1. six-coordinate site of α-AlF3(01-12), reaction Al* + F* + Al(CH3)3(g) → Al(CH3)* + AlF(CH3)2(g) at a top Al atom (originally bonded to 6 F), periodic surface cell, 1.92 nm² in area: r²SCAN+rVV10 (remark: not checked against measurements) reaction energy of ligand uptake 0.00 eV
2. GaF3 (01-12) facet at its site of sixfold coordination, reaction GaBr2* + F* + HBr(g) → GaBr3* + HF(g) at a top Ga atom (originally bonded to 6 F), periodic surface cell, 2.01 nm² in area: ωB97M-V//r²SCAN+rVV10 (remark: not checked against measurements; a state may be metastable) reaction energy of ligand uptake 0.71 eV
3. β-ZrF4(100) with one added ZrF4 unit, reaction Zr* + F* + Hacnac(g) → Zr(acnac)* + HF(g) (acnac = 4-iminopent-2-en-2-olate) at the added Zr atom (originally bonded to 6 F), 1.54 nm² cell: r²SCAN+rVV10 (remark: not checked against measurements) reaction energy of ligand uptake -0.76 eV
4. fluorinated monoclinic ZrO2(-111), with 18.0 F per nm², reaction Zr* + F* + HI(g) → ZrI* + HF(g) at a top Zr atom (originally bonded to 6 F; already out on the surface, 6.4 Å from its lattice site), in a rebuilt form of the surface, 1.33 nm² cell: r²SCAN+rVV10 (remark: not checked against measurements; the surface has many rebuilt forms, and lower ones may exist; the surface is metastable, as it has a lower form) reaction energy of ligand uptake 0.33 eV
5. BaF2 surface with (111) orientation, reaction BaI* + F* + SiI4(g) → BaI2* + SiFI3(g) at a top Ba atom (originally bonded to 7 F), periodic surface cell, 1.48 nm² in area: ωB97M-V//r²SCAN+rVV10 (remark: not checked against measurements; a state may be metastable) reaction energy of ligand uptake -0.81 eV
6. SnF4 surface with (001) orientation, reaction Sn(CH3CN)* + CH3CN(g) → Sn(CH3CN)2* at a top Sn atom (originally bonded to 6 F), periodic surface cell, 1.65 nm² in area: rev-vdW-DF2//r²SCAN+rVV10 (remark: not checked against measurements; a state may be metastable) reaction energy of ligand uptake -0.50 eV
7. rutile-structured SnO2(110) after surface fluorination to 9.3 F/nm², reaction Sn* + F* + HBr(g) → SnBr* + HF(g) at a top Sn atom (originally bonded to 5 O and 1 F), periodic surface cell, 1.29 nm² in area: rev-vdW-DF2//r²SCAN+rVV10 (remark: not checked against measurements; sensitive to the slab's thickness) reaction energy of ligand uptake -0.41 eV